When the reaction N2H4(g) → N2H3* + H* (dissociative adsorption; N2H3 goes to the Ga atom and H to the N atom) at two bonded surface atoms (bare Ga and bare N) on clean GaN(10-10) surface (in-plane supercell area 1.32 nm²) is calculated with r2SCAN+rVV10, the d(N–Ga) at the TS (bond formed) is 2.06 Å, the d(H–N) at the TS (bond formed) is 1.44 Å, the R(N-H) in the transition-state geometry, bond broken is 1.26 Å and the lower bound on the imaginary vibrational wavenumber of the transition state is 1368 cm-1.